Simulation summary

1. ScVO₄ (scandium vanadium oxide) [C2/c], Ge replacing vanadium, 1 in 4: vdW-DF total spin moment per cell 0.999 Bohr magnetons, largest local magnetic moment (spin contribution) 0.116 Bohr magnetons
2. Sn₂Pb₆S₇Se [Pmmm]: N12 calculated occupied-unoccupied gap 0.040 eV
3. NbMo₂CrN₄ (niobium molybdenum chromium nitride) [P3m1], Ta replacing Nb, 1 in 4: DFT (r2SCAN) density of states N(E) averaged over approximately E_F ± 0.4 eV 0.500 states/eV per atom
4. intermetallic Au₃Ag₂In [P2/m]: DFT (PBEsol) compression modulus 131 GPa